Within r2SCAN, rock-salt AmAs is found to have an electronic density of states near the Fermi level (within about 0.4 eV) of 2.200 states/eV per atom, a spin polarization P close to the Fermi level of 91.25 %, a G_Hill of 40.78 GPa, a polycrystalline Young's modulus (Hill) of 100.3 GPa, a single-crystal elastic constant C11 of 159.8 GPa and a single-crystal elastic constant C12 of 12.71 GPa.

Within optB86b-vdW, Ag3BiTe4 [Pmn21] is found to have an electronic density of states near the Fermi level (within about 0.4 eV) of 0.632 states/eV per atom.

Within r2SCAN, Ta₃In₂Se₆ [R32, No. 155] is found to have an electronic density of states near the Fermi level (within about 0.4 eV) of 0.305 states/eV per atom.

Within HSE06, the neutral Co vacancy (V_{Co}) in W₂Ru₃Co₃ [P6̄m2, No. 187] (24-atom cell) is found to have an electronic density of states near the Fermi level (within about 0.4 eV) of 0.489 states/eV per atom.

Within HSE12, a Ni atom occupying a Cu lattice site (Ni_{Cu}) in Sr₃Cu₂Zn₂As₄ [P3̄m1, No. 164] (1 in 6) is found to have an electronic density of states near the Fermi level (within about 0.4 eV) of 0.073 states/eV per atom.

Sc₃Sb₂Te [C2/m, No. 12] was studied in r2SCAN, where its electronic density of states near the Fermi level (within about 0.4 eV) equals 0.410 states/eV per atom.

Within r²SCAN+SOC, a Bi atom occupying a Ge lattice site (Bi_{Ge}) in La₃PdGa₃Ge₂ [P6̄2m, No. 189] (25% Bi) is found to have an electronic density of states near the Fermi level (within about 0.4 eV) of 0.458 states/eV per atom.

Neutral antisite Mo on the Hf sublattice (Mo_{Hf}) in Hf₂MoFe₃ [R3̄m, No. 166] (24-atom cell) was studied in HSE06 (remark: not the ground state), where its electronic density of states near the Fermi level (within about 0.4 eV) equals 0.456 states/eV per atom, its spin polarization P close to the Fermi level equals 38.11 %, its cell spin magnetic moment equals 26.11 Bohr magnetons and its highest spin magnetic moment among all atomic sites equals 2.989 Bohr magnetons.

Within MS-B86bl, a neutral Mo vacancy in MoIrCo3Ni3 [P-4m2] (32-atom cell) is found to have an electronic density of states near the Fermi level (within about 0.4 eV) of 1.027 states/eV per atom, a spin polarization P close to the Fermi level of -10.10 %, a cell spin magnetic moment of 23.98 Bohr magnetons and a highest spin magnetic moment among all atomic sites of 1.811 Bohr magnetons.

Within r²SCAN+rVV10, a neutral B interstitial in Ti3GaN2 [P63/mmc] (48-atom cell) is found to have an electronic density of states near the Fermi level (within about 0.4 eV) of 0.415 states/eV per atom.

BaV₂P₂ [I4/mmm, No. 139] was studied in r²SCAN+SOC, where its electronic density of states near the Fermi level (within about 0.4 eV) equals 0.644 states/eV per atom.

Within mBEEF, CeOsSi3 [I4mm] (remark: doubtful: the result may have an error that comes from the set-up or the analysis) is found to have an electronic density of states near the Fermi level (within about 0.4 eV) of 1.067 states/eV per atom.

Within BEEF-vdW, AuCu5Sn4Bi2 [P3m1] is found to have an electronic density of states near the Fermi level (within about 0.4 eV) of 0.398 states/eV per atom.

Zr₃Sc₃Sn₂ [Fmmm, No. 69] was studied in vdW-DF-cx, where its electronic density of states near the Fermi level (within about 0.4 eV) equals 1.264 states/eV per atom.

Within r²SCAN+SOC, Zr₃TaN₄ [R3̄m, No. 166] is found to have an electronic density of states near the Fermi level (within about 0.4 eV) of 0.342 states/eV per atom.

Within PBEsol, a Cl atom occupying an O lattice site (Cl_{O}) (next to 2 Mg, 2 V and 2 Zn) in Mg₆VZnO₈ [P4/mmm, No. 123] (6.25% Cl) (remark: doubtful: the moment doesn't fit the electron count, so bands are partly filled on this k-mesh) is found to have an electronic density of states near the Fermi level (within about 0.4 eV) of 0.073 states/eV per atom, a spin polarization P close to the Fermi level of 40.70 %, a cell spin magnetic moment of 6.266 Bohr magnetons and a highest spin magnetic moment among all atomic sites of 2.268 Bohr magnetons.